ordered Ba0.5Sr0.5PaIr2 (P2_1/m) | r2SCAN | mean atomic volume: 25 A^3/atom
LaFeH7 (R3m), element: H, temperature: 600, vacancies: 2 | PET-MAD corrected by r2SCAN, by classical dynamics (remark: an upper limit) | log₁₀ D*(H) (value or upper bound, 600 K, 2% H vacancies, MD with a DFT-corrected MLIP): -7.55 cm²/s | log σ_ion (or upper bound) for H at T = 600 K and 2% H-site vacancy concentration: -2.09 log₁₀ of S/cm